Computed values

Crystal & Method & Valence offset (film less substrate) [eV] & Conduction offset (film less substrate) [eV] \\
\hline
cubic CaSe(100)/orthorhombic SiSe₂(110) heterojunction, fit 2 & r2SCAN+rVV10 with HSE06 band edges & 1.68 & 1.87 \\
I4/mmm Sr2TiO4(001) on P-4m2 Ga2AsP(100) [zincblende (110)], fit 2 & r2SCAN+rVV10 with HSE06 band edges & -2.35 & -0.574 \\
cubic GaSb(111)B/rhombohedral Ga₂O₃(0001) heterojunction, fit 2 & r2SCAN+rVV10 with HSE06 band edges & 3.24 & -0.778 \\
Pmn21 Cu2MgSiSe4(010) on P63mc ZnS(10-10) [4H polytype] & r2SCAN+rVV10 with HSE06 band edges & 0.974 & -0.351 \\
hexagonal Al₅C₃N(0001)/cubic Ge(110) heterojunction, fit 3 & r2SCAN+rVV10 with HSE06 band edges & -0.836 & 0.794 \\
F-43m CdTe(110) on I-42d CuGaSe2(110) & r2SCAN+rVV10 with HSE06 band edges & -0.239 & -0.311 \\
cuprite Cu₂O(111)/PbFCl-type BaHCl(001) heterojunction & r2SCAN+rVV10 with HSE06 band edges & 1.31 & -1.17 \\
cubic CaTe(100)/cubic KCl(100) heterojunction & r2SCAN+rVV10 with HSE06 band edges & 4.37 & -0.203 \\
Pa-3 PtP2(100) on Fd-3m Ge(100) & r2SCAN+rVV10 with HSE06 band edges & -0.665 & 0.421 \\
cubic Rb₂PtCl₆(111)/cubic Si(111) heterojunction & r2SCAN+rVV10 with HSE06 band edges & -1.35 & 0.552 \\
cubic KMnF₃(100)/cubic GaAs(100) heterojunction & r2SCAN+rVV10 with HSE06 band edges & -1.16 & 2.61 \\
Pa-3 PtP2(110) on Pn-3m Cu2O(110) & r2SCAN+rVV10 with HSE06 band edges & 0.195 & 0.000584 \\